First-principles data

With PET-OMat-S+D3(BJ) (machine-learned potential), we obtain for CsSrIrH6 (space group F-43m) an isotropic shear modulus μ (Hill approximation) of 7.55 GPa, a Young's modulus (Voigt–Reuss–Hill average) of 20.99 GPa, an elastic stiffness constant C11 of 53.31 GPa, an elastic stiffness constant C12 of 21.18 GPa, an elastic stiffness constant C44 of 4.31 GPa and a Poisson's ratio (Voigt–Reuss–Hill average) of 0.390.
Calculations on MnFe7 (space group Fm-3m, cubic) with SevenNet-l3i5 (machine-learned potential) yield an isotropic shear modulus μ (Hill approximation) of 62.21 GPa, a Young's modulus (Voigt–Reuss–Hill average) of 157.8 GPa, an elastic stiffness constant C11 of 128.8 GPa, an elastic stiffness constant C12 of 105.8 GPa, an elastic stiffness constant C44 of 156.6 GPa and a Poisson's ratio (Voigt–Reuss–Hill average) of 0.268.
With SevenNet-l3i5 (machine-learned potential), we obtain for TiPd3Au2 (space group Cmmm) an isotropic shear modulus μ (Hill approximation) of 38.39 GPa, a Young's modulus (Voigt–Reuss–Hill average) of 105.4 GPa, a Poisson's ratio (Voigt–Reuss–Hill average) of 0.373, a longitudinal wave velocity of the polycrystalline aggregate of 3.814 km/s, a transverse sound velocity vt of the polycrystalline aggregate of 1.718 km/s and a Debye temperature derived from elastic moduli of 228.0 K.
Calculations on RbNaTeCl6 (space group P312, trigonal) with PBEsol yield an isotropic shear modulus μ (Hill approximation) of 3.92 GPa, a Young's modulus (Voigt–Reuss–Hill average) of 10.51 GPa, an elastic stiffness constant C11 of 18.68 GPa, an elastic stiffness constant C12 of 11.24 GPa and an elastic stiffness constant C13 of 8.17 GPa.